First-principles data

crystal  symmetry  functional  result
Co$_{7}$Pt  Fmm2  r2SCAN meta-GGA  formation enthalpy -0.01 eV/atom
TaFeP  Pnma  DFT (PBEsol)  crystallographic density D$_{x}$ 12.02 g/cc; electronic density of states at the Fermi level N(E$_{F}$) 0.25 per eV per atom
TiCoH$_{3}$  Cmcm  r2SCAN meta-GGA  magnetic moment 0.00 Bohr magnetons per atom
Rb$_{2}$NdScSe$_{4}$  R$\bar{3}$m  r2SCAN+rVV10  formation enthalpy -1.90 eV/atom